a-Ga2O3, Ga atom (bonded to 4 O; 3.17 Å from the defect) at an O vacancy (charge 0; the missing O was bonded to 3 Ga; nearest metals Ga at 1.6 Å, Ga at 1.7 Å, Ga at 1.8 Å, Ga at 3.2 Å and Ga at 3.4 Å); LAK on r2SCAN geometries (remark: such values missed their lab check; a learned potential made the glass; the sign means little, as η is near 1); C_Q(⁷¹Ga) 15.0 MHz
amorphous ternary oxide containing gallium and zinc in a mole ratio of 5 to 1, Ga atom (bonded to 4 O; 3.43 Å from the defect) at interstitial H (charge +1; as a hydroxyl; nearest metals Ga at 2.3 Å, Zn at 2.4 Å, Zn at 2.8 Å, Ga at 3.0 Å and Ga at 3.3 Å); HSE06 on r2SCAN geometries (remark: such values missed their lab check; a learned potential made the glass); C_Q(⁷¹Ga) 25.0 MHz
amorphous ternary oxide containing indium and gallium in a mole ratio of 1 to 2, Ga atom (bonded to 5 O; 3.15 Å from the defect) at an O vacancy holding one H (charge -1; as H on metal; the missing O was bonded to 1 In and 2 Ga; nearest metals Ga at 1.6 Å, In at 1.7 Å, Ga at 2.1 Å, Ga at 3.2 Å and Ga at 3.8 Å); LAK on r2SCAN geometries (remark: such values missed their lab check; a learned potential made the glass; metals trap two of the electrons, and in HSE06 such forms are almost never as stable as charge +1; the sign means little, as η is near 1); C_Q(⁷¹Ga) 13.3 MHz
amorphous Ga-Zn oxide (Ga:Zn = 2:1), Ga atom (bonded to 5 O; 3.90 Å from the defect) at an O vacancy (charge +2; the missing O was bonded to 3 Ga; nearest metals Ga at 2.7 Å, Ga at 2.7 Å, Ga at 3.3 Å, Zn at 3.3 Å and Ga at 3.3 Å); LAK on r2SCAN geometries (remark: such values missed their lab check; a learned potential made the glass); C_Q(⁷¹Ga) 4.7 MHz
amorphous ternary oxide containing indium and gallium in a mole ratio of 1 to 5, Ga atom (bonded to 5 O; to 4 O without the defect; 2.62 Å from the defect) at interstitial H (charge -1; as a hydroxyl; nearest metals Ga at 2.6 Å, Ga at 2.6 Å, Ga at 2.7 Å, Ga at 2.8 Å and Ga at 3.0 Å); r2SCAN (remark: such values missed their lab check; a learned potential made the glass; metals trap two of the electrons, and in HSE06 such forms are almost never as stable as charge +1; includes a lasting rearrangement of the glass); C_Q(⁷¹Ga) 15.5 MHz; η (EFG) 0.81
a-InGaZnO4, Ga atom (bonded to 5 O; 3.45 Å from the defect) at an O vacancy with one H 4.1 Å away (charge -1; as H on metal; the missing O was bonded to 2 Ga and 1 Zn; the metals nearest to the vacant site are In at 2.0 Å, In at 2.1 Å, In at 2.4 Å, Ga at 2.8 Å and Ga at 3.5 Å); LAK on r2SCAN geometries (remark: such values missed their lab check; a learned potential made the glass; it may ionize in a larger cell; metals trap two of the electrons, and in HSE06 such forms are almost never as stable as charge +1); C_Q(⁷¹Ga) -13.4 MHz
In-Ga-Zn oxide (amorphous, 1:3:2 metal atomic ratio), Ga atom (bonded to 4 O; 2.39 Å from the defect) at interstitial H (charge +1; as a hydroxyl; nearest metals Ga at 2.4 Å, In at 2.5 Å, In at 2.5 Å, Zn at 2.7 Å and Ga at 2.9 Å); r2SCAN (remark: such values missed their lab check; a learned potential made the glass); C_Q(⁷¹Ga) 19.2 MHz; η (EFG) 0.53
In-Ga-Zn oxide (amorphous, 5:1:6 metal atomic ratio), Ga atom (bonded to 4 O; 2.55 Å from the defect) at interstitial H (charge +1; as a hydroxyl; nearest metals Zn at 2.4 Å, Ga at 2.5 Å, In at 2.7 Å, In at 2.7 Å and In at 3.0 Å); LAK on r2SCAN geometries (remark: such values missed their lab check; a learned potential made the glass; includes a lasting rearrangement of the glass); C_Q(⁷¹Ga) 14.6 MHz
In-Ga-Zn oxide (amorphous, 3:2:1 metal atomic ratio), Ga atom (bonded to 4 O; 3.14 Å from the defect) at an O vacancy (charge 0; the missing O was bonded to 1 In and 2 Ga; nearest metals In at 1.7 Å, Ga at 1.8 Å, Ga at 2.6 Å, Ga at 3.1 Å and In at 3.8 Å); r2SCAN (remark: such values missed their lab check; a learned potential made the glass); C_Q(⁷¹Ga) 17.2 MHz; η (EFG) 0.45
amorphous ternary oxide containing gallium and zinc in a mole ratio of 1 to 1, Ga atom (bonded to 4 O; 1.83 Å from the defect) at an O vacancy (charge +2; the missing O was bonded to 3 Ga; nearest metals Ga at 1.8 Å, Ga at 1.8 Å, Ga at 2.3 Å, Zn at 3.3 Å and Zn at 3.4 Å); r2SCAN (remark: such values missed their lab check; a learned potential made the glass; includes a lasting rearrangement of the glass); C_Q(⁷¹Ga) 21.1 MHz; η (EFG) 0.69
amorphous ternary oxide containing gallium and zinc in a mole ratio of 1 to 2, Ga atom (bonded to 4 O; 3.37 Å from the defect) at interstitial H (charge -1; as a hydroxyl; nearest metals Zn at 2.5 Å, Zn at 2.6 Å, Ga at 2.7 Å, Zn at 2.7 Å and Ga at 2.7 Å); r2SCAN (remark: such values missed their lab check; a learned potential made the glass; metals trap two of the electrons, and in HSE06 such forms are almost never as stable as charge +1; includes a lasting rearrangement of the glass); C_Q(⁷¹Ga) -10.0 MHz; η (EFG) 0.77
In-Ga-Zn oxide (amorphous, 2:3:1 metal atomic ratio), Ga atom (bonded to 4 O; 3.57 Å from the defect) at interstitial H (charge -1; as a hydroxyl; nearest metals Ga at 2.1 Å, Ga at 2.3 Å, In at 2.4 Å, Zn at 2.7 Å and Zn at 3.2 Å); r2SCAN (remark: such values missed their lab check; a learned potential made the glass; the structure isn't a minimum in HSE06; metals trap two of the electrons, and in HSE06 such forms are almost never as stable as charge +1); C_Q(⁷¹Ga) 17.4 MHz; η (EFG) 0.62